When (cyclopentadienyl)tris(dimethylamido)hafnium adsorbed on a full inhibitor layer of acetylacetone (enol) (bound by Hacac + NH2* → C5H7O2* + NH3; 3.4 per nm²), less one molecule per cell, on amorphous Si3N4 with 4.3 NH2 and 4.3 NH per 100 Å² of surface (cell footprint 1.16 nm², gas pressure set to 10 Pa) is calculated with transition-state theory on r2SCAN+rVV10 (remark: not checked against measurements; one patch of a glass that a learned potential made; the slab has a lower form; with estimated vibrations), the log10 of the equilibrium fractional coverage of the molecular (non-dissociated) precursor state at 250 °C, ignoring its reactions is -7.4.
When RuO4 adsorbed on a full inhibitor layer of pivalic acid (bound by tBuCOOH + OH* → C5H9O2* + H2O; 0.7 per nm²) on methylated amorphous SiO2 as a model for SiOCH, with 2.8 Si–CH3 nm⁻² and 1.4 OH nm⁻² (cell footprint 1.45 nm², gas pressure set to 10 Pa) is calculated with transition-state theory on HSE06-D3(BJ)//r2SCAN+rVV10 (remark: not checked against measurements; one patch of a glass that a learned potential made; the slab may have a lower form; with estimated vibrations), the log10 of the equilibrium fractional coverage of the molecular (non-dissociated) precursor state at 250 °C, ignoring its reactions is -5.7.
When phenylphosphonic acid adsorbed on bare W(110) (1.13 nm² cell, gas at 10 Pa) is calculated with transition-state theory on optB88-vdW//r2SCAN+rVV10 (remark: not checked against measurements), the log10 of the equilibrium fractional coverage of the molecular (non-dissociated) precursor state at 250 °C, ignoring its reactions is 0.0.
We ran transition-state theory on rev-vdW-DF2//r2SCAN+rVV10 on bis(ethylbenzene)molybdenum adsorbed on bare Ru(0001) (1.01 nm² cell, gas at 10 Pa) (remark: this method missed its lab check on desorption; a structure isn't fully relaxed; crowded by its periodic images; the adsorbed molecule has a nearly broken bond) and found that its log10 of the equilibrium fractional coverage of the molecular (non-dissociated) precursor state at 250 °C, ignoring its reactions is 0.0.
We ran transition-state theory on ωB97M-V//r2SCAN+rVV10 on Mo(CO)6 adsorbed on a full inhibitor layer of benzenethiol (bound by PhSH + OH* → C6H5S* + H2O; 2.7 per nm²) on amorphous Al2O3 with 7.2 OH per nm² (1.11 nm² cell, gas at 10 Pa) (remark: not checked against measurements; one patch of a glass that a learned potential made; the slab has a lower form; with estimated vibrations) and found that its log10 of the equilibrium fractional coverage of the molecular (non-dissociated) precursor state at 250 °C, ignoring its reactions is -4.6.